First-principles data

compound  symmetry  method  shear modulus [GPa]  Young's modulus [GPa]
Fe3MnNb2  P63/mmc  DFT (PBEsol)  117  302
InZn2SbO6  R3  DFT (r2SCAN)  74  195